Computed values

With HSE06, we obtain for the (100) facet of perovskite SrHfS3 (14.1 Å thin film) a calculated band gap Eg of 2.62 eV.
Calculations on Se substituting for Te (site 3 of 3) in SnPt3S5Te3 (P1) (1 in 6) with mBEEF yield a D(E) averaged from about 0.4 eV below to about 0.4 eV above EF of 0.156 states/eV per atom.